Computed values

Task: estimate the PBEsol result for Mg2Cd3Sn3O8 (C2).
Answer: E_f -1.42 eV per atom

Task: estimate the r2SCAN+rVV10 result for ordered Ba₀.₅Sr₀.₅ZrO₃ (Amm2) (sheared by +3% between the [010] and [001] axes).
Answer: calculated E_g (direct) 4.192 eV

Task: estimate the PBEsol result for CsGaOSe (Pmm2) (under 1 GPa).
Answer: a-axis length 3.386 Å, b-axis lattice constant 3.984 Å, cell parameter along the c axis 7.233 Å, ρ_calc 5.064 g cm⁻³, mean NN distance 2.275 Å and minimum first-shell coordination distance d_min of Se 2.413 Å

Task: estimate the PW91 result for an isolated sheet of Ti₃S₄Se₂.
Answer: density of states within about 0.2 eV of the Fermi energy 0.214 states/eV per atom